Computed values

[optB88-vdW] ReMo2S5Se in Cm, #8: density of states within about 0.2 eV of the Fermi energy = 0.449 states/eV per atom
[vdW-DF-C09] IrTiO4, (100)-oriented film, about 10 Å thick ({110} on the underlying tetragonal axes): density of states within about 0.2 eV of the Fermi energy = 0.603 states/eV per atom
[PBEsol+SOC] alpha′-Ag3In in Pm-3m, (111) surface, 9.6 Å film (remark: doubtful): density of states within about 0.2 eV of the Fermi energy = 0.407 states/eV per atom
[DFT-PBEsol] Bi2YLi3 in P-3m1, #164, (10-10)-oriented surface, 12.1 Å film (remark: doubtful): density of states within about 0.2 eV of the Fermi energy = 0.126 states/eV per atom
[DFT-r2SCAN] Co2MoB4, (001)-oriented film, about 12 Å thick: density of states within about 0.2 eV of the Fermi energy = 0.359 states/eV per atom
[PW91] SnC in Pnnm, #58: density of states within about 0.2 eV of the Fermi energy = 0.071 states/eV per atom
[DFT-PBE] Ta2Si in I4/mcm, #140, (101)-oriented surface, 9.8 Å film: density of states within about 0.2 eV of the Fermi energy = 0.838 states/eV per atom
[DFT (LDA)] NbSSe in P63mc: density of states within about 0.2 eV of the Fermi energy = 0.866 states/eV per atom
[DFT-PBEsol] RuGeO4 in Cmmm, #65, (010)-oriented surface, 6.3 Å film: density of states within about 0.2 eV of the Fermi energy = 0.575 states/eV per atom
[DFT-PBEsol] fluorite-type Al2Pt, (110)-oriented surface, 8.4 Å film: density of states within about 0.2 eV of the Fermi energy = 0.398 states/eV per atom
[DFT-PBEsol] NiAs-type NiBi in P63/mmc, #194, (10-10)-oriented surface, 3.6 Å film: density of states within about 0.2 eV of the Fermi energy = 1.319 states/eV per atom
[DFT-PBE] MoTiC in P3m1, #156, (11-20)-oriented surface, 6.0 Å film: density of states within about 0.2 eV of the Fermi energy = 0.916 states/eV per atom
[WC] WTaSe4 in C2/m, #12, 2D sheet, 1 layer: density of states within about 0.2 eV of the Fermi energy = 0.549 states/eV per atom
[DFT-PBE] AlY2Si2 in Immm, #71, (100)-oriented surface, 12.2 Å film: density of states within about 0.2 eV of the Fermi energy = 0.603 states/eV per atom
[DFT-PBEsol] Li2Si in R-3m, #166, (11-20)-oriented surface, 4.3 Å film: density of states within about 0.2 eV of the Fermi energy = 0.275 states/eV per atom
[PW91] ordered Hf0.5Ti0.5Si in Pmn21, #31, (100)-oriented surface, 5.5 Å film: density of states within about 0.2 eV of the Fermi energy = 0.531 states/eV per atom
[DFT-r2SCAN] NiMoP2 in P63/mmc, (11-20) surface, 5.0 Å film: density of states within about 0.2 eV of the Fermi energy = 0.370 states/eV per atom
[optB88-vdW] GaAg2Ba in R-3m, #166, (11-20)-oriented surface, 9.1 Å film: density of states within about 0.2 eV of the Fermi energy = 0.722 states/eV per atom
[DFT-PBE] MoTaO4 in Pm, #6, 2D sheet, 1 layer: density of states within about 0.2 eV of the Fermi energy = 0.310 states/eV per atom
[DFT-PBE] AlZn2Mn3 in P4/mmm, #123: density of states within about 0.2 eV of the Fermi energy = 0.717 states/eV per atom, DOS spin polarization near EF = -48.68 %, largest on-site spin moment = 3.021 Bohr magnetons, G_Hill = 60.93 GPa, modulus of elasticity (Hill average) = 155.2 GPa, C11 = 205.8 GPa
[DFT (LDA)] Al2CoCu in P4/mmm, #123, (110)-oriented surface, 8.0 Å film: density of states within about 0.2 eV of the Fermi energy = 0.534 states/eV per atom
[DFT (LDA)] ordered Ta0.5Nb0.5C in P4/mmm, #123, (110)-oriented surface, 4.4 Å film (remark: doubtful): density of states within about 0.2 eV of the Fermi energy = 0.401 states/eV per atom
[PW91] α-W, (111)-oriented surface, 6.4 Å film: density of states within about 0.2 eV of the Fermi energy = 0.937 states/eV per atom
[DFT-PBEsol] AlZnMn2 in P4/mmm, #123, (110)-oriented surface, 3.9 Å film: density of states within about 0.2 eV of the Fermi energy = 0.916 states/eV per atom, DOS spin polarization near EF = -55.54 %, largest on-site spin moment = 3.629 Bohr magnetons
[DFT-r2SCAN] SnGe4C in P3m1, #156, (11-20)-oriented surface, 3.9 Å film: density of states within about 0.2 eV of the Fermi energy = 0.701 states/eV per atom
[rVV10] IrLaSi3 in I4mm, #107: density of states within about 0.2 eV of the Fermi energy = 0.326 states/eV per atom
[DFT-PBEsol] ordered Cs0.25K0.75 in P4/mmm, #123: density of states within about 0.2 eV of the Fermi energy = 0.897 states/eV per atom
[RPBE] NiSi in Pmmn, #59: density of states within about 0.2 eV of the Fermi energy = 0.302 states/eV per atom, mean carrier speed at the Fermi energy = 5.610 10⁵ m/s
[DFT-PBEsol] CuAg in R-3m, #166, (11-20)-oriented surface, 8.3 Å film: density of states within about 0.2 eV of the Fermi energy = 0.339 states/eV per atom
[DFT-r2SCAN] Pd3Ti2 in Cmcm, #63, (001)-oriented surface, 9.1 Å film: density of states within about 0.2 eV of the Fermi energy = 0.793 states/eV per atom
[r2SCAN+SOC] TaC, (11-20) film, about 11 Å thick, with P for the outermost C: density of states within about 0.2 eV of the Fermi energy = 0.664 states/eV per atom
[DFT-PBE] NiPtFe in P3m1, #156, (11-20)-oriented surface, 4.0 Å film: density of states within about 0.2 eV of the Fermi energy = 1.127 states/eV per atom, DOS spin polarization near EF = -60.99 %, largest on-site spin moment = 3.002 Bohr magnetons